DFT results

1. GeGaSbSe [P3m1]: HSE06+D3(BJ) formation enthalpy -0.2 eV per atom